Calculations on an O atom (bonded to 1 In and 2 Ga; 3.98 Å from the defect) at interstitial H (charge -1; as a hydroxyl; nearest metals Ga at 2.5 Å, Ga at 2.6 Å, Zn at 2.6 Å, In at 2.7 Å and Ga at 2.8 Å) in a-InGaZnO4 (cooling rate 270 K/ps) with LAK on r2SCAN geometries (remark: such values missed their lab check; a learned potential made the glass; it may ionize in a larger cell; metals trap two of the electrons, and in HSE06 such forms are almost never as stable as charge +1; includes a lasting rearrangement of the glass; the sign means little, as η is near 1) yield a ¹⁷O C_Q of -4.78 MHz.